With r²SCAN+rVV10, we obtain for C<sub>11</sub>H<sub>8</sub>Br<sub>2</sub>N<sub>4</sub> (Cc, No. 9) a volume of 11.3 Å³ per atom.
With DFT-r2SCAN, we obtain for In<sub>2</sub>Cu<sub>3</sub>NiHf<sub>2</sub> (P3m1, No. 156) a volume of 16.2 Å³ per atom.
With DFT-r2SCAN, we obtain for Cu<sub>15</sub>Rh<sub>2</sub>Y<sub>2</sub> (R-3m, No. 166) a volume of 13.6 Å³ per atom.
With DFT-r2SCAN, we obtain for Pd8PtSb2 (C2/m) a volume of 16.2 Å³ per atom.
With DFT-r2SCAN, we obtain for AgNaK<sub>2</sub>F<sub>4</sub> (P2/m, No. 10) a volume of 16.0 Å³ per atom.
With DFT-r2SCAN, we obtain for Y<sub>8</sub>C<sub>4</sub>Bi (C2/m, No. 12) a volume of 22.5 Å³ per atom.
Calculations on Rh<sub>2</sub>Mg<sub>2</sub>Y (P4/mbm, No. 127) with DFT-r2SCAN yield a volume of 17.9 Å³ per atom.
With DFT-r2SCAN, we obtain for SnPtNi<sub>4</sub> (P6/mmm, No. 191) a volume of 12.9 Å³ per atom.